DFT results

[PBEsol] tetragonal Bi₂VSbO₈ (space group I-4): lowest optical phonon at the zone centre (negative if imaginary) = 63.19 cm⁻¹, mean electronic relative permittivity = 6.657, long-wavelength refractive index (mean over directions) = 2.580, birefringence (extraordinary less ordinary index) = -0.099
[LDA] tetragonal SnSi₄ (space group I-4m2): lowest optical phonon at the zone centre (negative if imaginary) = 63.19 cm⁻¹
[HSE06] orthorhombic HfRhPt (space group Imm2) (remark: doubtful: it relaxed to a cell whose proportions differ from the given one's by over 8%): lowest optical phonon at the zone centre (negative if imaginary) = 82.42 cm⁻¹
[r²SCAN] tetragonal PtAu₄ (space group I4/m), -0.75% biaxial strain in the (100) plane: lowest optical phonon at the zone centre (negative if imaginary) = 75.03 cm⁻¹